HSE06 on r2SCAN+rVV10 geometries gives the MoSe2/In2S3 heterobilayer with polar α-In2Se3-type In2S3 (2×2 on √3×√3 cells, rotated by 30°, the polar layer strained to fit, as the polar layer's dipole switches from away from MoSe2 to toward it) (remark: not checked against measurements) a VBO change (MoSe2 edge minus polar-layer edge) of -1.630 eV, a variation of the conduction band offset (CBO), taken as MoSe2 minus the polar layer of -1.646 eV and a Δ[⟨φ⟩(MoSe2 atoms) − ⟨φ⟩(polar-layer atoms)] of 1.612 V.